Calculated properties

monoclinic HfO2 [P21/c], Ag on Hf's site, charge 0, spin 1/2, about C1 symmetry, nucleus: Ag with 4 O at 1.94 to 2.01 Å, part of the defect, 3.0 Å from the atom with the most spin / PBEsol on HSE06 geometries / net spin within the atom's Voronoi cell 0.009 electrons